Calculated properties

Task: estimate the r²SCAN result for Mn2NbAl in Fm-3m.
Answer: single-crystal elastic constant C11 153 GPa, single-crystal elastic constant C12 77.3 GPa and single-crystal elastic constant C44 90.1 GPa

Q: What does r²SCAN give for Cu3STe3V in R3m?
A: The single-crystal elastic constant C11 is 75.7 GPa, the single-crystal elastic constant C12 is 25.8 GPa, the single-crystal elastic constant C13 is 20.5 GPa, the single-crystal elastic constant C33 is 59.7 GPa, the single-crystal elastic constant C44 is 21.4 GPa and the single-crystal elastic constant C14 is 0.7 GPa.

Task: estimate the r²SCAN result for Ag3LaP2S8 in C2/c.
Answer: single-crystal elastic constant C11 46.2 GPa, single-crystal elastic constant C12 25.7 GPa, single-crystal elastic constant C13 33.0 GPa, single-crystal elastic constant C22 59.2 GPa, single-crystal elastic constant C23 34.5 GPa and single-crystal elastic constant C33 60.2 GPa

Task: estimate the r²SCAN result for Lu2TiO5 (lutetium titanium oxide) in C2/c.
Answer: single-crystal elastic constant C46 14.2 GPa

Task: estimate the r²SCAN result for AsBaO3 in P1.
Answer: single-crystal elastic constant C11 35.8 GPa, single-crystal elastic constant C12 15.6 GPa, single-crystal elastic constant C13 20.2 GPa, single-crystal elastic constant C22 42.5 GPa, single-crystal elastic constant C23 19.4 GPa and single-crystal elastic constant C33 94.8 GPa

Task: estimate the r²SCAN result for Ca3Al2Ge3 in Pnma.
Answer: single-crystal elastic constant C11 94.6 GPa, single-crystal elastic constant C12 30.3 GPa, single-crystal elastic constant C13 23.5 GPa, single-crystal elastic constant C22 127 GPa, single-crystal elastic constant C23 34.4 GPa and single-crystal elastic constant C33 104 GPa

Task: estimate the r²SCAN result for intermetallic Zn3Ga8 in Pm-3m.
Answer: single-crystal elastic constant C11 101 GPa, single-crystal elastic constant C12 47.3 GPa and single-crystal elastic constant C44 29.3 GPa

Task: estimate the r2SCAN+rVV10 result for Sb3Se6Sr in P21/m.
Answer: single-crystal elastic constant C44 13.1 GPa, single-crystal elastic constant C55 6.2 GPa, single-crystal elastic constant C66 21.0 GPa, single-crystal elastic constant C15 3.1 GPa, single-crystal elastic constant C25 3.7 GPa and single-crystal elastic constant C35 -2.7 GPa

Q: What does r²SCAN give for Ga2(TeO3)3·3H2O in R3c?
A: The single-crystal elastic constant C11 is 87.0 GPa, the single-crystal elastic constant C12 is 38.6 GPa, the single-crystal elastic constant C13 is 26.2 GPa, the single-crystal elastic constant C33 is 92.5 GPa, the single-crystal elastic constant C44 is 30.6 GPa and the single-crystal elastic constant C14 is -6.2 GPa.

Q: What does r²SCAN give for Ca2TaNbN4 (calcium tantalum niobium nitride) in P2/m?
A: The single-crystal elastic constant C46 is 21.4 GPa.

Q: What does r²SCAN give for LiSr4Si4N8F in P4nc?
A: The single-crystal elastic constant C11 is 243 GPa, the single-crystal elastic constant C12 is 67.1 GPa, the single-crystal elastic constant C13 is 60.3 GPa, the single-crystal elastic constant C33 is 334 GPa, the single-crystal elastic constant C44 is 76.1 GPa and the single-crystal elastic constant C66 is 87.8 GPa.

Q: What does r²SCAN give for intermetallic Ca4MgZn in P4/mmm?
A: The single-crystal elastic constant C11 is 44.9 GPa, the single-crystal elastic constant C12 is 10.7 GPa, the single-crystal elastic constant C13 is 18.5 GPa, the single-crystal elastic constant C33 is 35.4 GPa, the single-crystal elastic constant C44 is 21.9 GPa and the single-crystal elastic constant C66 is 15.5 GPa.

Task: estimate the r²SCAN result for intermetallic La3Au2Zn4 in C2/m.
Answer: single-crystal elastic constant C46 -10.5 GPa

Q: What does r²SCAN give for F3HNa2O5STe in P21/c?
A: The single-crystal elastic constant C44 is 19.8 GPa, the single-crystal elastic constant C55 is 18.7 GPa, the single-crystal elastic constant C66 is 16.3 GPa, the single-crystal elastic constant C15 is 6.8 GPa, the single-crystal elastic constant C25 is -2.7 GPa and the single-crystal elastic constant C35 is 4.7 GPa.

Q: What does r2SCAN+U give for F2O4V3 in Pc?
A: The single-crystal elastic constant C44 is 93.2 GPa, the single-crystal elastic constant C55 is 90.7 GPa, the single-crystal elastic constant C66 is 137 GPa, the single-crystal elastic constant C15 is 1.5 GPa, the single-crystal elastic constant C25 is 0.3 GPa and the single-crystal elastic constant C35 is -5.3 GPa.

Task: estimate the r²SCAN result for Zr8C3N2 in C2/m.
Answer: single-crystal elastic constant C11 332 GPa, single-crystal elastic constant C12 85.4 GPa, single-crystal elastic constant C13 80.5 GPa, single-crystal elastic constant C22 327 GPa, single-crystal elastic constant C23 79.7 GPa and single-crystal elastic constant C33 302 GPa